## CH3NC(CH3)NCH on Al/Co-terminated CoAl(110)
RPBE//rev-vdW-DF2 results
remark: the same calculation in rev-vdW-DF2 missed its lab check
formation energy relative to CH4(g), NH3(g) and H2(g): 5.49 eV

## Ru(cyclo[C(CH2CH2)CHCHCHCHCH])(chd) adsorbed on Ru(10-15), chd: 1,3-cyclohexadiene
optB88-vdW//rev-vdW-DF2 results
remark: the same calculation in rev-vdW-DF2 missed its lab check; a bond is so stretched that an adsorbate may be little more than its pieces; some starts fell apart, so it may be short-lived
ΔEf (vs. Ru(s), CH4(g), H2(g)): 10.17 eV

## CH2CHCH(CH2)O adsorbed on Ir(111)
RPBE//rev-vdW-DF2 results
remark: the same calculation in rev-vdW-DF2 missed its lab check
formation energy relative to CH4(g), H2O(g) and H2(g): 5.27 eV

## Rh(211) with adsorbed CCHCHCCHCO
rev-vdW-DF2 results
remark: this method missed its lab check
formation energy relative to CH4(g), H2O(g) and H2(g): 5.74 eV

## Cl on O's site in amorphous InGaZnO4, at an O site originally bonded to Ga at 1.82 Å, In at 2.10 Å, In at 2.11 Å, Fermi level at the conduction band minimum, against ½Cl2 and ½O2
HISS results
remark: a learned potential made the glass; not checked against measurements; one site in one model
formation energy in charge state +1: 1.54 eV
formation energy in charge state -1: 2.64 eV

## substitutional nitrogen impurity (N_O) in amorphous In-Ga-Zn-O of composition In:Ga:Zn = 1:4:1, O site with bonds to Ga (1.87, 2.10 Å) and In (2.18 Å) before defect formation, εF at the CBM, μ = ½E(N2) and ½E(O2)
HISS results
remark: a learned potential made the glass; not checked against measurements, and a related check on crystals missed; one site in one model
formation energy in charge state +1: 6.26 eV
formation energy in charge state -1: 3.75 eV

## Mo(321) with adsorbed C2
RPBE//rev-vdW-DF2 results
remark: the same calculation in rev-vdW-DF2 missed its lab check
formation energy relative to CH4(g) and H2(g): 2.33 eV

## Ta(CH2)(CH3) surface species on an Al3Ta(110) slab with aluminum termination
rev-vdW-DF2 results
remark: this method missed its lab check
ΔEf (vs. Ta(s), CH4(g), H2(g)): 2.13 eV

## interstitial H near the SiO2/Si0.75Ge0.25(110) interface, with the Si0.75Ge0.25 strained to Si, 0.1 Å into the Si0.75Ge0.25 from interface 2, bonded to 2 Si at charge +1, bonded to 1 Si at charge -1, Fermi level at the VBM of Si0.75Ge0.25, against H2 molecules
r²SCAN results
remark: one site in one model; not checked against measurements
defect formation energy in charge state 0: 1.35 eV
defect formation energy in charge state -1: 1.42 eV

## interstitial molecular O2 in amorphous indium zinc oxide (In:Zn = 1:5), at a site beside a void where it rests at charge -1 as a superoxide ion, with O bonded to Zn at 2.11 Å, Zn at 2.12 Å, and O bonded to Zn at 2.22 Å, Fermi level at the conduction band minimum, against O2 gas
HSE06 (relaxed in HSE06) results
remark: a learned potential made the glass; not checked against measurements, and a related check on crystals missed; without dispersion; one site in one model
formation energy in charge state -1: 1.22 eV
formation energy in charge state -2: 1.01 eV

## O vacancy holding two H in amorphous In-Ga oxide (In:Ga = 1:1), mean over sites, EF = E_CBM, vs. ½O2 and ½H2
r²SCAN results
remark: a learned potential made the glass; not checked against measurements
formation energy in charge state +2: 2.84 eV
formation energy in charge state 0: 4.10 eV

## peroxide defect (q = +2) formed by hole self-trapping in amorphous In-Ga oxide with In:Ga = 1:5, on atoms within a few Å of an O site at the top of the valence band, originally bonded to Ga at 1.77 Å, Ga at 1.81 Å, Fermi level at the conduction band minimum, against the perfect film
HISS results
remark: a learned potential made the glass; not checked against measurements, and a related check on crystals missed; one site in one model
formation energy in charge state +2: 4.91 eV